Pb2OF2 (P4_2/nmc, No. 137) was studied in r2SCAN (remark: without LO-TO splitting), where its highest optical phonon frequency at Γ equals 482 cm⁻¹.